Simulation summary

* Ru$_2$CuAl$_3$ (Pmma), (001) surface, d$_{slab}$ = 12.6 Å: HSE06 hybrid DFT density of states within about 0.2 eV of the Fermi level 0.334 states/eV per atom
* SrLaIr (P3m1): HSE06 hybrid DFT density of states within about 0.4 eV of the Fermi level 0.418 states/eV per atom
* FeSn$_2$ (I4/mcm), Fe-site Na, substitution level 1/8: r2SCAN meta-GGA (remark: not the ground state) lattice constant a 6.736 Å, lattice constant c 5.421 Å, mean distance from the doped site to its 10 nearest neighbours 2.985 Å, change in volume per atom 6.055 %
* MgZnIn (P-6m2), (11-20) surface, d$_{slab}$ = 11.6 Å: HSE06 hybrid DFT calculated band gap 0.00 eV
* MgMnPd14 (P4/mmm): r2SCAN meta-GGA lattice constant a 5.518 Å, lattice constant c 7.856 Å
* Ga3BP4 (Pmm2): r2SCAN meta-GGA lattice constant a 3.671 Å, lattice constant b 7.392 Å, lattice constant c 5.260 Å, density 4.001 g/cm³, mean distance to the nearest neighbour 2.174 Å, mean distance from Ga to its 4 nearest neighbours 2.337 Å
* Nb2O5 (P-1), Ge substituting for Nb, 1 in 8: HISS calculated widest gap near the Fermi level 4.200 eV, calculated gap between filled and empty levels 4.200 eV, net spin moment of the cell 1 μB, largest spin moment on one atom 0.835 μB [observed: undoped Nb2O5 (amorphous): band gap 3.4 eV]
* BaMgAsF (P4/nmm), (100) surface, d$_{slab}$ = 8.7 Å: HSE06 hybrid DFT surface energy 0.74 J/m²
* SnGe$_2$C (P-6m2), neutral Sn-site vacancy, 32-atom host supercell: HISS (remark: doubtful: the moment doesn't fit the electron count, so bands are partly filled on this k-mesh) calculated gap between filled and empty levels 0.000 eV, net spin moment of the cell 1.5 μB, largest spin moment on one atom 0.364 μB
* ordered In$_{0.25}$Al$_{0.75}$P$_{0.25}$As$_{0.75}$ (P3m1), (11-20) surface, d$_{slab}$ = 8.1 Å: r2SCAN+D3(BJ) (remark: doubtful: it includes the strain energy of another functional's geometry) surface energy 0.81 J/m²
* Hf$_3$SnO$_8$ (P2): HSE06 hybrid DFT calculated widest gap near the Fermi level 5.516 eV, calculated gap between filled and empty levels 5.516 eV
* LaCoIr (Imma), Co-site Pt, 12.5% Pt doping: r2SCAN meta-GGA density of states within about 0.4 eV of the Fermi level 0.972 states/eV per atom
* B3 ZnO, Zn-site Pt, substitution level 1/16: r2SCAN+rVV10 substitution energy 5.77 eV
* Pd$_5$Ni (R32), (10-10) surface, d$_{slab}$ = 8.1 Å: vdW-DF2 density of states within about 0.2 eV of the Fermi level 1.583 states/eV per atom, spin polarisation near the Fermi level -58.01 %, largest spin moment on one atom 1.065 μB
* Zr$_3$Ti$_2$Pt (Cmmm): r2SCAN meta-GGA mean distance from Zr to its 14 nearest neighbours 3.139 Å
* HfGe$_3$O$_8$ (C2/m), neutral H interstitial, 36-atom supercell, elemental reference states: HSE06 hybrid DFT (remark: doubtful: it includes the strain energy of another functional's geometry) defect formation energy 1.85 eV